Calculated properties

PBE0-D3(BJ) predicts that gaseous Lu(NEt2)3 has a coordination bond length Lu-N, central atom to ligand of 2.134 Å, an IAO atomic charge at the Lu centre of 1.10 e and a q_Bader(Lu), central atom of 2.06 e.